{"compound": "B4Ge", "space_group": "R-3m", "method": "LDA", "theoretical bandgap energy [eV]": 0.00}
{"compound": "HZO", "space_group": "Pc", "method": "HSE06@PBE", "theoretical bandgap energy [eV]": 5.70}
{"compound": "Ga₄Al₂P₅Sb", "space_group": "Pm", "method": "HSE06", "theoretical bandgap energy [eV]": 1.36}
{"compound": "In₆Sn", "space_group": "C2/m", "system": "+0.75% biaxial strain in the (001) plane", "method": "PBEsol", "theoretical bandgap energy [eV]": 0.00}